Simulation summary

HfS3, freestanding sheet, isotropic in-plane strain of +1.6% / PBEsol / ionization energy: 5.98 eV
InGaAsSb (Pmm2), +1.5% biaxial strain in the (001) plane / PBEsol+D3(BJ) / E(ε) − E(0): 2.842 meV/atom / mean biaxial stress (tension positive): 1.086 GPa